Calculated properties

[r²SCAN+rVV10] BiLi3S3 (P21/m, monoclinic): net magnetization = 0.00 μB per atom
[DFT-r2SCAN] BaHfV2O8 (I-4): ρ = 6.05 g cm⁻³, cohesive energy (E_coh) = 6.31 eV per atom